triclinic ordered Hg₀.₂₅Mg₀.₇₅S₀.₅Te₀.₅ (P1, no. 1) by DFT-PBEsol (remark: doubtful) => hole effective mass (harmonic mean over directions) 0.322 m₀
chalcopyrite BeSnP₂ by DFT-PBE => hole effective mass (harmonic mean over directions) 0.232 m₀, Voigt–Reuss–Hill shear modulus 50.55 GPa, isotropic Young's modulus in the Voigt–Reuss–Hill (VRH) scheme 123.2 GPa, elastic constant C11 122.2 GPa, elastic constant C12 49.47 GPa, elastic constant C13 47.74 GPa
monoclinic TiGe₂O₆ (C2/c, no. 15) by vdW-DF-C09 => hole effective mass (harmonic mean over directions) 2.108 m₀
rhombohedral ordered In₀.₅Al₀.₅GaO₃ (R3, no. 146) by DFT-PBEsol (remark: doubtful) => hole effective mass (harmonic mean over directions) 1.583 m₀
Sc5InN6 (C2/m) by DFT (LDA) => hole effective mass (harmonic mean over directions) 0.566 m₀
monoclinic ordered W₀.₅Mo₀.₅SSe (Cm, no. 8), two-dimensional (2D) nanosheet, 1-layer slab by PBE+D3(BJ) => hole effective mass (harmonic mean over directions) 0.568 m₀
CsKF2 (P4/mmm) by DFT-PBEsol (remark: doubtful) => hole effective mass (harmonic mean over directions) 1.487 m₀
monoclinic HfS₃ (P2₁/m, no. 11), two-dimensional (2D) nanosheet, 2 monolayers by PBE+D3(BJ) => hole effective mass (harmonic mean over directions) 0.479 m₀
cubic Na₃AgO (Pm-3m, no. 221) by DFT-PBE => hole effective mass (harmonic mean over directions) 0.318 m₀
rhombohedral ZnSnBr₆ (R3, no. 146) by PBE+D3(BJ) (remark: doubtful) => hole effective mass (harmonic mean over directions) 1.184 m₀
ilmenite CdSnO3 (R-3) by MS2 (remark: doubtful) => hole effective mass (harmonic mean over directions) 2.585 m₀
monoclinic SnSi₅C₆ (Pm, no. 6) by GFN1-xTB (tight binding) => hole effective mass (harmonic mean over directions) 0.894 m₀, Voigt–Reuss–Hill shear modulus 124.2 GPa, isotropic Young's modulus in the Voigt–Reuss–Hill (VRH) scheme 307.8 GPa, maximum phonon frequency at Γ (simulation cell) 834.9 cm^-1
monoclinic ordered Hf₀.₅Zr₀.₅Cl₄ (P2, no. 3) by PBE+D3(BJ) (remark: doubtful) => hole effective mass (harmonic mean over directions) 2.040 m₀
rhombohedral ScCl₃ (R-3, no. 148), two-dimensional (2D) nanosheet, 2 monolayers by vdW-DF-C09 (remark: doubtful) => hole effective mass (harmonic mean over directions) 1.500 m₀
HfGeO4 (P21/m) by DFT (LDA) (remark: doubtful) => hole effective mass (harmonic mean over directions) 3.032 m₀
trigonal B₂NP (P3m1, no. 156) by WC => hole effective mass (harmonic mean over directions) 0.324 m₀
r-BN (R3m), sheet, 4 layers by non-SCC DFTB+LJ (tight binding) => hole effective mass (harmonic mean over directions) 0.657 m₀
monoclinic ScAl₄GaN₆ (Cm, no. 8) by DFT-PBEsol (remark: doubtful) => hole effective mass (harmonic mean over directions) 0.634 m₀
tetragonal NaLaHf₂O₆ (I-42m, no. 121) by DFT-PBEsol => hole effective mass (harmonic mean over directions) 1.138 m₀
rhombohedral ordered PbSe₀.₁₂₅S₀.₃₇₅Te₀.₅ (R-3m, no. 166) by PW91 => hole effective mass (harmonic mean over directions) 0.109 m₀
CdZnGeO4 (Pmma) by PW91 (remark: doubtful) => hole effective mass (harmonic mean over directions) 2.884 m₀
tetragonal BaPbTi₂O₆ (I4mm, no. 107) by r2SCAN+rVV10 => hole effective mass (harmonic mean over directions) 0.883 m₀
MgSnPb3Se3Te2 (Cm) by DFT-PBE => hole effective mass (harmonic mean over directions) 0.196 m₀
1T-SnSe₂ by PBE+D3(BJ) => hole effective mass (harmonic mean over directions) 0.512 m₀
trigonal Si₆SnGe₅ (P31m, no. 157) by DFT-PBE => hole effective mass (harmonic mean over directions) 0.162 m₀, Voigt–Reuss–Hill shear modulus 52.04 GPa, isotropic Young's modulus in the Voigt–Reuss–Hill (VRH) scheme 125.0 GPa, maximum phonon frequency at Γ (simulation cell) 395.8 cm^-1, νH 0.201, empirically estimated Vickers hardness 7.858 GPa
orthorhombic CsKTe₃ (Cmc2₁, no. 36) by PBE+D3 => hole effective mass (harmonic mean over directions) 0.973 m₀
trigonal HfSn₅C₆ (P31m, no. 157) by DFT-PBEsol (remark: doubtful) => hole effective mass (harmonic mean over directions) 0.434 m₀
monoclinic PdTa₂N₃Br₃ (Cm, no. 8) by PBE+D3(BJ) => hole effective mass (harmonic mean over directions) 0.687 m₀
tetragonal LaGe₂TaO₈ (I-4m2, no. 119) by DFT-r2SCAN (remark: doubtful) => hole effective mass (harmonic mean over directions) 0.848 m₀
cubic Ba₄S₃O (Pm-3m, no. 221) by DFT-PBEsol => hole effective mass (harmonic mean over directions) 1.201 m₀, Voigt–Reuss–Hill shear modulus 27.93 GPa, isotropic Young's modulus in the Voigt–Reuss–Hill (VRH) scheme 70.64 GPa, maximum phonon frequency at Γ (simulation cell) 193.3 cm^-1, νH 0.265, polycrystalline longitudinal elastic wave velocity vl 4.329 km/s
CdTeMoO6 (P-421m), sheet, 1 layer by r2SCAN+D3(BJ) => hole effective mass (harmonic mean over directions) 3.568 m₀
monoclinic ordered Mg₀.₈Zn₀.₂S₀.₆Se₀.₄ (Cm, no. 8) by DFT-PBEsol => hole effective mass (harmonic mean over directions) 0.840 m₀